Calculated properties

Compound  Symmetry  Functional  Result
AgCa$_{5}$O$_{6}$  C2/m, no. 12  r²SCAN  principal component of the electric field gradient at the silver site -11.0 ×10²¹ V/m²; EFG asymmetry parameter η at the Ag site 0.09
Bi$_{4}$Pb$_{7}$Se$_{13}$  C2/m, no. 12  r2SCAN shifted to the HSE06 gap with spin–orbit coupling  calculated energy difference ΔE (absorption onset minus band gap) 0.25 eV; absorption threshold for vertical transitions at α = 10 μm⁻¹ 1.26 eV; direct optical absorption coefficient α at λ = 589 nm 48 per μm; ideal solar cell efficiency for a 0.5 μm thick absorber with direct absorption only 7.3 %
Y7Ru2Se2  Imm2  r²SCAN  ρλ along the worst axis 86.8 ×10⁻¹⁶ Ω m²; degree of spin polarization of the current -29 %
MoNbW  Fmm2, no. 42  r²SCAN  per-atom electron population of the occupied Nb(4d) states 4.2; centroid of the occupied Nb 4d PDOS (E$_{F}$ = 0) -2.10 eV; per-atom electron population of the occupied W(5d) states 4.9; centroid of the occupied W 5d PDOS (E$_{F}$ = 0) -2.62 eV; per-atom electron population of the occupied Mo(4d) states 5.2; centroid of the occupied Mo 4d PDOS (E$_{F}$ = 0) -2.51 eV
FeIr3  P63/mmc  r²SCAN  max. atomic-sphere spin moment m$_{s}$ 3.17 μB
C$_{16}$H$_{22}$O$_{10}$Pb$_{2}$  P-1, no. 2  HSE06  calculated minimum direct band gap 4.55 eV; bandgap calculated with spin–orbit coupling (SOC) 4.14 eV; calculated min. direct gap (incl. SOC) 4.16 eV
AsSF  P21/m  r2SCAN+rVV10  K$_{0}$ 20 GPa
MoO$_{12}$Y$_{6}$  R-3, no. 148  r²SCAN  average net Bader charge per Y atom 2.24 e; average net Bader charge per Mo atom 2.91 e; average net Bader charge per O atom -1.36 e
Al$_{3}$C$_{3}$Hf$_{4}$W$_{2}$  C2/c, no. 15  r²SCAN  ρλ along the worst axis 49.2 ×10⁻¹⁶ Ω m²
Li2Ca3NpO6  C2/m  r²SCAN  magnetic moment per atom 0.00 μB/atom
Cr$_{2}$Ge$_{2}$O$_{7}$  C2/m, no. 12  r2SCAN+U  b-axis hole effective mass 2.6 m0; hole effective mass at 22° from the normal to the ab plane 9.2 m0; hole effective mass m$_{h}$* at 12° to the [10−1] axis 43 m0
CsF$_{6}$LiTh  P312, no. 149  r²SCAN  closest Li–F contact distance 2.08 angstrom; closest Th–F contact distance 2.23 angstrom; closest Cs–F contact distance 3.02 angstrom